Computed values

Compound  Symmetry  Case  Functional  Remark  Result
InGa$_5$As$_6$  #157  -  SevenNet-l3i5 (machine-learned potential)  without LO-TO splitting  highest phonon wavenumber at q = 0 (without LO–TO splitting) 228 cm⁻¹
Sr$_4$As$_2$O  -  thin (100)-oriented layer, about 7 Å thick (on the ordered crystal's own axes), with Pb for the outermost Sr  GGA-PBEsol  -  theoretical energy gap 0.0 eV